Calculated properties

When Al4AsP3 (P63mc) is calculated with r²SCAN, the net magnetization is 0.00 μB/atom.
We ran r²SCAN on the (112̄0) CsLa₃SnTe₃ surface (#160) and found that its work function φ is 3.03 eV.
When Se₄O₇ (#4) is calculated with r²SCAN, the mass density is 4.01 g/cm^3, the ΔE vs. competing phases is 74 meV per atom and the atomisation energy per atom is 3.33 eV atom⁻¹.
When a neutral Se vacancy in K2HgSe (Fm-3m) is calculated with r²SCAN+rVV10, the change in net magnetic moment per vacancy is 0.00 μB.
We ran r²SCAN+rVV10 on CsZr₂(AsO₄)₃ (#167) and found that its E_form is -2.32 eV atom⁻¹.
When the (001) surface of CoPdSn2Te2 (P21/c) (sites: 1) is calculated with RPA, on RPBE's structures, the RPA adsorption energy of F is -0.05 eV.
When the (100) Hf₄C₃N surface (#221) (slab: large) is calculated with RPBE, the Ead of H using RPBE is -0.09 eV.
When PrNi₅ (#191) is calculated with r²SCAN (remark: 4f moments left out), the net magnetization is 0.31 μB/atom.
When VReO₆ (#1) (NSP calculation) is calculated with r²SCAN+U, the mass density is 5.59 g/cm^3.
We ran r²SCAN on TlSbO₃ (#163) and found that its mass density is 6.79 g/cm^3, its ΔE vs. competing phases is -102 meV per atom and its atomisation energy per atom is 4.00 eV atom⁻¹.
In experiments on Y2Mo3O12 (phase not stated), the optical gap is 4.1 eV (undoped, sol-gel sample, absorbs water, optical absorption). We ran HSE06 on orthorhombic Y2Mo3O12 (Pbcn) and found that its calculated energy band gap is 5.47 eV.
When CaLaSi₂ (#59) is calculated with r²SCAN (remark: the magnetic order is undecided), the maximum local magnetic moment is 0.17 μB, the saturation magnetization is 0.06 T, the unsigned degree of spin polarisation at EF is 21 % and the E(lowest non-FM order) − E(FM) is 2 meV per magnetic atom.
We ran DD-r²SCANH with spin-orbit coupling on Sn₂(BF₄)F₃ (#62) and found that its calculated energy band gap is 7.21 eV.
We ran r²SCAN+rVV10 on the (102) CuPN₂ surface (#122) and found that its work function φ is 5.54 eV.
When Mn₄Ir₆Ga₃ (#139) is calculated with r²SCAN, the E_form is -0.42 eV atom⁻¹.
When Ta₄PtC₄ (#87) is calculated with PBEsol, the rigidity modulus is 108 GPa and the Young modulus is 282 GPa.